First-principles data

Compound; Symmetry; Case; Functional; Result
NiFe2; Fm-3m, no. 225; -; DFT (PBEsol); "crystal density 7.179 g/cm3; mean distance to the closest neighbouring atom 2.339 Å; a-axis lattice constant 5.402 Å; average Fe-site bond length (4 nearest neighbors) 2.339 Å"
Sn5S2Se3; R-3m, no. 166; -; DFT (PBEsol); volume per atom 25.8 Å^3/atom
NiW2; Fm-3m, no. 225; -; r2SCAN meta-GGA; volume per atom 15.6 Å^3/atom
WMo; Cmme; +2% biaxial strain in the (010) plane; DFT (PBE); "a-axis lattice constant 3.232 Å; cell length b 4.411 Å; c-axis length 9.159 Å; crystal density 14.23 g/cm3; mean distance to the closest neighbouring atom 2.734 Å; minimum first-shell distance around Mo 2.734 Å"
Al3PAs2; I-4m2, no. 119; +3.6% uniaxial deformation along [001], cell otherwise fixed; DFT (PBE); ε(0) 11.6
ZnBi2O6; P42/mnm, no. 136; -; SevenNet-l3i5 (machine-learned potential); "GH 46.65 GPa; Young's modulus (Voigt–Reuss–Hill average) 123.0 GPa; C11 130.8 GPa; C12 95.64 GPa; C13 87.13 GPa; C33 238.7 GPa"
CaCu2ZrS4; Pc, no. 7; +1.2% (100) biaxial strain; DFT (PBEsol); volume per atom 17.4 Å^3/atom
CdCoAl4; Pmma; -; MACE-MPA-0 (machine-learned potential); minimum optical phonon frequency ω_min at the Γ point (imaginary modes negative) 33.77 1/cm
Ga2Ge4O11; P-1, no. 2; with the lattice vectors of In2Ge4O11; DFT-LDA; calculated min. direct gap 1.453 eV
Fe3Co2; C2/m, no. 12; +1% (010) biaxial strain; DFT (PBE); volume per atom 11.6 Å^3/atom
K2Na2OCl2; I4/mmm; on the lattice of K2Na2OBr2; HSE06@PBE; calculated min. direct gap 2.674 eV
Ca2ZnGe3H2; Pm; -; PET-OMat-S (machine-learned potential); volume per atom 17.8 Å^3/atom